DFT results

formula  symmetry  case  theory  remark  result
CdMg2CaO4  Cmmm, No. 65  +3% biaxial strain in the (001) plane, other dimensions held  r²SCAN  -  strain-induced change in total energy 20.89 meV/atom; average of the two in-plane principal stresses (tension taken as positive) 8.953 GPa
Sn2Rh3Ca  P6mm, No. 183  -  PBEsol  doubtful  DOS near EF (about ±0.2 eV) 0.500 states/eV per atom
Pd2La2PAsO2  P4mm, No. 99  -  AM05  -  DOS near EF (about ±0.2 eV) 0.387 states/eV per atom
Zn3Cd3S2Te4  Cm, No. 8  +0.5% biaxial strain in the (001) plane  HSE06  without LO-TO splitting  top zone-centre optical mode 273 1/cm